DFT results

r²SCAN predicts that the neutral Ni$_{\mathrm{As}}$ defect in niccolite (nickel arsenide) (supercell of 32 atoms, under nickel-rich conditions) (remark: doubtful: it includes the strain energy of another functional's geometry) has a formation energy of 0.85 eV. GGA-PBEsol gives the neutral Zn$_{\mathrm{Te}}$ defect in ZnCdTe$_2$ [P-4m2] (32-atom supercell, referenced to the pure elements) a formation energy of 3.02 eV. PET-MAD-S 1.6 (machine-learned potential) gives the neutral Ti$_{\mathrm{Ta}}$ defect in TaTiSi$_4$ [Amm2] (30-atom supercell, referenced to the pure elements) a formation energy of -0.69 eV. r²SCAN predicts that the neutral Va$_{\mathrm{Ti}}$ defect in Ga$_4$Ti$_2$Zr [I4/mmm] (28-atom supercell, referenced to the pure elements) has a formation energy of 2.18 eV.